DFT results

SrCa2BiN (P4/mmm) by r2SCAN+rVV10 → electron mass (in the ab plane) 0.65 m_e, electron mass (along c) 0.078 m_e
AlNi2Hf2Sb (I-42d) by r²SCAN → electron mass (in the ab plane) 0.53 m_e, electron mass (along c) 0.90 m_e
AuKAsS3 (C2/m) by r2SCAN+rVV10 → electron mass (along b) 0.22 m_e, electron mass (at 7° from c) 0.59 m_e, electron mass (at 7° from the normal to the bc plane) 1.1 m_e
Ca10As6O24S (P-3) by r²SCAN → electron mass (in the ab plane) 0.47 m_e, electron mass (along c) 0.50 m_e
H10O8S (P-421c) by r2SCAN+rVV10 → electron mass (in the ab plane) 0.53 m_e, electron mass (along c) 0.57 m_e
Ir7Ga5Ba20O44 (Pm) by r²SCAN → electron mass (along b) 42 m_e
Ba2TaVS6 (C2/m) by r²SCAN → electron mass (along b) 0.44 m_e, electron mass (at 4° from a) 1.7 m_e, electron mass (at 4° from the normal to the ab plane) 13 m_e
CuLa2CsS4 (Cmcm) by r2SCAN+rVV10 → electron mass (along a) 0.42 m_e, electron mass (along b) 1.0 m_e, electron mass (along c) 2.0 m_e
NpKRb2S4 (P2/m) by r2SCAN+rVV10 → electron mass (along b) 3.2 m_e, electron mass (along [10−1]) 6.4 m_e, electron mass (at 3° from [101]) 45 m_e
Ta9NbO25 (I-4) by r²SCAN → electron mass (in the ab plane) 4.0 m_e, electron mass (along c) 0.73 m_e
Cs2GeOSeS (C2/m) by r2SCAN+rVV10 → electron mass (along a) 0.34 m_e, electron mass (normal to the ab plane) 0.41 m_e, electron mass (along b) 0.74 m_e
In2Ba3Sb4 (Pnnm) by r2SCAN+rVV10 → electron mass (along c) 0.098 m_e, electron mass (along a) 0.14 m_e, electron mass (along b) 0.18 m_e